Task: estimate the r2SCAN meta-GGA result for cubic In1 Nb6 Pt1 (Pm-3).
Answer: shear modulus μ 72.1 GPa, Young's modulus of elasticity 192 GPa, Poisson ratio 0.33, volumetric mass density 10 g/cm^3, K 187 GPa and universal anisotropy index A^U 0.34

Task: estimate the r2SCAN meta-GGA result for TiNiRhAl (F-43m).
Answer: shear modulus μ 71.5 GPa, Young's modulus of elasticity 191 GPa, Poisson ratio 0.34, volumetric mass density 7.34 g/cm^3, K 195 GPa and universal anisotropy index A^U 2.0

Q: What does r2SCAN meta-GGA give for hexagonal Al3 Au2 Y3 (P-62m)?
A: The shear modulus μ is 29.5 GPa, the Young's modulus of elasticity is 79.1 GPa, the Poisson ratio is 0.34, the volumetric mass density is 6.86 g/cm^3, the K is 83.6 GPa and the universal anisotropy index A^U is 3.4.

Q: What does r2SCAN meta-GGA give for monoclinic As8 Ni3 Rh1 (P2/m)?
A: The shear modulus μ is 70.8 GPa, the Young's modulus of elasticity is 180 GPa, the Poisson ratio is 0.27, the volumetric mass density is 7.31 g/cm^3, the K is 129 GPa and the universal anisotropy index A^U is 1.3.

Q: What does r2SCAN meta-GGA give for La3Zn4Sn2 (C2/m)?
A: The shear modulus μ is 37.7 GPa, the Young's modulus of elasticity is 94.0 GPa, the Poisson ratio is 0.25, the volumetric mass density is 6.65 g/cm^3, the K is 59.7 GPa and the universal anisotropy index A^U is 0.91.

Q: What does r²SCAN+rVV10 give for monoclinic C4H5CoN9 (P21/c)?
A: The shear modulus μ is 11.1 GPa, the Young's modulus of elasticity is 29.4 GPa, the Poisson ratio is 0.32, the volumetric mass density is 2.03 g/cm^3, the K is 24.5 GPa and the universal anisotropy index A^U is 2.4.

Task: estimate the r²SCAN+rVV10 result for monoclinic I1 Mn1 Sb1 Se2 (C2/m).
Answer: shear modulus μ 22.7 GPa, Young's modulus of elasticity 56.1 GPa, Poisson ratio 0.24, volumetric mass density 5.69 g/cm^3, K 34.4 GPa and universal anisotropy index A^U 0.50

Q: What does r2SCAN meta-GGA give for tetragonal Fe1 Rh6 Ti1 (P4/mmm)?
A: The shear modulus μ is 131 GPa, the Young's modulus of elasticity is 335 GPa, the Poisson ratio is 0.28, the volumetric mass density is 10.9 g/cm^3, the K is 249 GPa and the universal anisotropy index A^U is 0.62.

Task: estimate the r2SCAN meta-GGA result for trigonal Ga6 N1 Nb10 (P-31m).
Answer: shear modulus μ 111 GPa, Young's modulus of elasticity 277 GPa, Poisson ratio 0.25, volumetric mass density 8.31 g/cm^3, K 184 GPa and universal anisotropy index A^U 0.10

Task: estimate the r2SCAN meta-GGA result for orthorhombic Ca2 S3 Sn1 (Immm).
Answer: shear modulus μ 35.9 GPa, Young's modulus of elasticity 89.8 GPa, Poisson ratio 0.25, volumetric mass density 3.43 g/cm^3, K 60.0 GPa and universal anisotropy index A^U 0.75

Task: estimate the r²SCAN+rVV10 result for orthorhombic C2H5Cl3O (Pca21).
Answer: shear modulus μ 3.7 GPa, Young's modulus of elasticity 9.8 GPa, Poisson ratio 0.31, volumetric mass density 1.68 g/cm^3, K 8.8 GPa and universal anisotropy index A^U 2.4

Q: What does r2SCAN meta-GGA give for tetragonal Al4 Hf1 Nb2 (I4/mmm)?
A: The shear modulus μ is 92.6 GPa, the Young's modulus of elasticity is 227 GPa, the Poisson ratio is 0.23, the volumetric mass density is 6.45 g/cm^3, the K is 139 GPa and the universal anisotropy index A^U is 0.22.

Q: What does r²SCAN+rVV10 give for tetragonal Ba4 In2 S5 Te2 (P4/mbm)?
A: The shear modulus μ is 21.7 GPa, the Young's modulus of elasticity is 54.8 GPa, the Poisson ratio is 0.26, the volumetric mass density is 5.13 g/cm^3, the K is 38.6 GPa and the universal anisotropy index A^U is 0.11.

Q: What does r2SCAN meta-GGA give for orthorhombic Ba3 Pt2 Sn7 (Cmmm)?
A: The shear modulus μ is 28.3 GPa, the Young's modulus of elasticity is 72.6 GPa, the Poisson ratio is 0.28, the volumetric mass density is 7.86 g/cm^3, the K is 55.6 GPa and the universal anisotropy index A^U is 0.10.

Task: estimate the r2SCAN meta-GGA result for tetragonal Ga3 Ir4 Sc1 (P4/mmm).
Answer: shear modulus μ 80.6 GPa, Young's modulus of elasticity 216 GPa, Poisson ratio 0.34, volumetric mass density 14.7 g/cm^3, K 223 GPa and universal anisotropy index A^U 1.5

Q: What does r2SCAN meta-GGA give for La2MgNi3Sn4 (P-4m2)?
A: The shear modulus μ is 39.9 GPa, the Young's modulus of elasticity is 104 GPa, the Poisson ratio is 0.30, the volumetric mass density is 7.34 g/cm^3, the K is 86.7 GPa and the universal anisotropy index A^U is 0.32.